Computed values

HSE06 predicts that Ti3NbAl2N2 in P3m1 has a calculated band gap of 0.00 eV.